First-principles data

Formula & Symmetry & Method & a [Å] & b-axis lattice constant [Å] & Unit-cell parameter c [Å] & Mass density [g/cm³] & Average nearest-neighbor distance ⟨dNN⟩ [Å] \\
\hline
ordered W₀.₂₅Mo₀.₇₅ & #71 & PBEsol & 3.133 & 4.437 & 8.887 & 12.68 & 2.716 \\